DFT-HSE06 predicts that Ti-site Ni in anatase TiO2 [I4_1/amd, no. 141] (charge +1, spin 1/2, about Cs symmetry, nucleus: Ti with 6 O at 1.93 to 1.98 Å, 5.55 Å from the atom with the most spin) (remark: not checked against measurements; a lower, rearranged state exists) has a ⁴⁷Ti QCC of 8.43 MHz and an EFG asymmetry (Vxx − Vyy)/Vzz of 0.02.